Computed values

crystal; system; functional; remark; result
amorphous SiO2 with 4.1 F per nm²; ligand transfer F* + Zn(CH3)2 → CH3* + ZnF(CH3), which hands CH3 to a top Si atom (originally bonded to 3 O and 1 F), 1.45 nm² cell; ωB97M-V//r2SCAN+rVV10 with a CCSD(T) cluster correction; "not checked against measurements; one patch of a glass that a learned potential made; the surface is metastable, as it has a lower form"; "E_ads before reaction (negative = bound) -0.40 eV; net reaction energy including product desorption, relative to the separated reactants 0.38 eV; reaction energy from the separated reactants to the adsorbed products, before desorption -0.08 eV; energy to desorb the gaseous product 0.46 eV"
GaN(000-1) surface with hydrogen adatoms; reaction AlCH3(g) + H* → AlH(CH3)* (insertion in a surface bond) at a surface N atom, H on 3 of every 4 surface atoms, 1.05 nm² slab cell; r2SCAN+rVV10; not checked against measurements; "E_ads before reaction (negative = bound) -1.79 eV; reaction energy ΔE, separated reactants → product -3.03 eV"
hydroxylated beta-Ga2O3 (010) surface with 5.8 terminal and 5.8 bridging OH groups per square nanometre; reaction O-H* + In(acac)3 → O-In(acac)2* + Hacac (first ligand exchange), 1.37 nm² surface cell; r2SCAN+rVV10; "not checked against measurements; a bond of the adsorbed molecule has already changed"; E_ads before reaction (negative = bound) -2.37 eV
TiN(111), with a full layer of NH in the places of the next N; reaction N-H* + TiBr4 → N-TiBr3* + HBr (first ligand exchange), 0.93 nm² cell; r2SCAN+rVV10; not checked against measurements; "E_ads before reaction (negative = bound) -1.24 eV; overall reaction energy, from separated reactants to separated products -0.14 eV; energy of the separated products relative to the separated reactants, at the best site found -0.91 eV; reaction energy from separated reactants to adsorbed products, before desorption -0.67 eV; desorption energy of the volatile product 0.53 eV"
otherwise Cl-passivated Si(001)-(2 × 1) surface; reaction Si3H8(g) → Si3H7* + H* (dissociative adsorption) at the two atoms of one dimer (bare Si and bare Si), 2.36 nm² supercell; rev-vdW-DF2//r2SCAN+rVV10; not checked against measurements; "adsorption energy E_ads of the reactant (negative = exothermic) -0.75 eV; product energy relative to the isolated reactants -2.34 eV"
bare amorphous InGaZnO4; "reaction Si2Cl6 → SiCl3* + SiCl3* (dissociative adsorption; SiCl3 = trichlorosilyl), 1.16 nm² cell"; r2SCAN+rVV10; "not checked against measurements; one patch of a glass that a learned potential made"; "adsorption energy E_ads of the reactant (negative = exothermic) -2.00 eV; product energy relative to the isolated reactants -2.85 eV; reaction energy referenced to the separated reactants, for the most favorable site found -3.33 eV"
α-AlF3, (11-20) surface; ligand transfer F* + Hacac → acac* + HF, which hands acac to a top Al atom (originally bonded to 5 F), 1.39 nm² surface cell; r2SCAN+rVV10; not checked against measurements; "E_ads before reaction (negative = bound) -2.48 eV; reaction energy from the separated reactants to the adsorbed products, before desorption -2.53 eV; reaction energy from the separated reactants to the separated products, in the surface's lowest form found -1.51 eV"
hydroxylated rutile SnO2(110) with 4.7 terminal OH and 4.7 bridging OH per nm²; "reaction O-H* + InMe2(dmp) → O-InMe(dmp)* + CH4 (first ligand exchange; dmp = 3-dimethylaminopropyl), 1.29 nm² surface cell"; rev-vdW-DF2//r2SCAN+rVV10; "not checked against measurements; sensitive to the slab's thickness"; E_ads before reaction (negative = bound) -0.51 eV
bare InAs(110) surface; etch step COF2(g) → COF (on 1 As) + F (on 1 In) (COF2 breaking its C-F bond), 1.57 nm² surface cell; HSE06-D3(BJ)//r2SCAN+rVV10; not checked against measurements; "E_ads before reaction (negative = bound) -0.44 eV; ΔE_rxn (separated reactants → product) -0.86 eV"
anatase TiO2(001) with 4.7 terminal OH groups per nm², hydroxylated; etch step *Ti + *OH + HF(g) → *Ti-F + H2O(g) (HF turning OH into H2O), 1.28 nm² surface cell; HSE06-D3(BJ)//r2SCAN+rVV10; not checked against measurements; "E_ads before reaction (negative = bound) -0.71 eV; E_rxn at the best site found, isolated reactants to isolated products -0.42 eV; reaction energy from the separated reactants to the adsorbed products, before desorption -0.21 eV"
H-covered Ge(100)-(2×1) at 1 ML (one H per dimer atom); reaction Ge-H* + SiH(NMe2)3 → Ge-SiH(NMe2)2* + HNMe2 (ligand exchange on a hydrogen-ended surface), 1.28 nm² surface cell; ωB97M-V//r2SCAN+rVV10; not checked against measurements; "E_ads before reaction (negative = bound) -0.69 eV; overall reaction energy, from separated reactants to separated products -0.12 eV; reaction energy from separated reactants to adsorbed products, before desorption -0.03 eV"
hydroxylated α-Al2O3(0001), with 15.3 bridging OH per nm²; reaction O-H* + ZrI4 → O-ZrI3* + HI (first ligand exchange), 1.37 nm² cell; HSE06-D3(BJ)//r2SCAN+rVV10; not checked against measurements; "adsorption energy E_ads of the reactant (negative = exothermic) -3.46 eV; energy of the separated products relative to the separated reactants -1.81 eV; E(separated products) − E(separated reactants) at the best site found -2.47 eV; reaction energy from isolated reactants to adsorbed products (before desorption) -2.39 eV; energy of desorption of the volatile reaction product 0.58 eV"
amorphous HfO2 with 6.7 F per nm²; ligand transfer F* + SiCl3(CH3) → Cl* + SiFCl2(CH3), which hands Cl to a top Hf atom (originally bonded to 5 F and 1 O), 1.19 nm² cell; r2SCAN+rVV10; "not checked against measurements; one patch of a glass that a learned potential made; the surface is metastable, as it has a lower form"; "E_ads before reaction (negative = bound) -0.78 eV; net reaction energy including product desorption, relative to the separated reactants -0.27 eV; reaction energy from the separated reactants to the adsorbed products, before desorption -0.76 eV; energy to desorb the gaseous product 0.48 eV"
amorphous Si3N4 slab bearing 4.3 NH2 and 4.3 NH per square nanometer of surface; etch step (*N)3Si(OH) + H2O(g) → (*N)2Si(OH)2 + *NH (H2O breaking the Si-N back bond), Si site with initial bond lengths Si-O 1.65 Å and Si-N 1.74, 1.75, 1.77 Å, breaking the 1.77 Å bond, 1.16 nm² cell; HSE06-D3(BJ)//r2SCAN+rVV10; "not checked against measurements; one patch of a glass that a learned potential made; one site of one small amorphous model; the surface is metastable, as it has a lower form"; "adsorption energy E_ads before reaction (negative = exothermic) -0.61 eV; energy of reaction from isolated reactants to product at the most favorable site sampled -0.68 eV"
amorphous Si2N2O with 1.7 NH2, 3.4 OH and 3.4 NH per nm²; "etch step (*NH)(*O)SiF2 + HCl(g) → (*NH)SiClF2 + *OH (HCl breaking the Si-O back bond; once the site has reacted with 1 HF), at the Si that starts bonded to F at 1.58, F at 1.60, O at 1.62 and N at 1.68 Å, whose 1.62 Å bond breaks, 1.18 nm² cell"; rev-vdW-DF2//r2SCAN+rVV10; "not checked against measurements; a proton is already shared or passed in the adsorbed state; one patch of a glass that a learned potential made; one site of one small amorphous model; the surface is metastable, as it has a lower form"; adsorption energy E_ads before reaction (negative = exothermic) -0.89 eV
bare GaSb(110); etch step CH3F(g) → CH3 (on 1 Sb) + F (on 1 Ga) (CH3F breaking its C-F bond), 1.58 nm² cell; rev-vdW-DF2//r2SCAN+rVV10; not checked against measurements; "adsorption energy E_ads before reaction (negative = exothermic) -0.31 eV; ΔE (separated reactants → product) -1.26 eV"